[PBE0-D3(BJ)//ωB97X-D3(BJ)] Al(CH₃)₂Cl + CH₃CH₂OH → Al(CH₃CH₂O)(CH₃)Cl + CH₄ (gas-phase protonolysis): enthalpy of reaction at 298 K = -134.5 kJ/mol
[optB86b-vdW on r²SCAN geometries] TiSi in Pnma, No. 62, vacancy-mediated migration of Rh, on the Si site, paired with a V_Si, axes b < c < a, rich limits from the pure elements or spontaneous vacancy formation, competing phases ignored (remark: the same calculation in r2SCAN missed its lab check; an upper bound; diffusion in real samples may be far faster): activation energy for diffusion including vacancy formation in the titanium-rich limit = 3.09 eV, activation energy for diffusion including vacancy formation in the silicon-rich limit = 4.64 eV